Calculated properties

r²SCAN predicts that He trapped at a vacancy of W in WSi2 in I4/mmm (He next to 10 Si and 4 W) has a shortest He-Si distance of 2.57 Å, a shortest He-W distance of 3.20 Å and a distance of He from the nearest ideal W site (a vacated one) of 0.00 Å.